According to MACE-MPA-0 (machine-learned potential), an As-for-Bi substitution (AsBi) (site 1 of 2) in ordered K0.5Na0.5MgBi (No. 99) (1 of 8 replaced) has a substitution energy of -0.5 eV.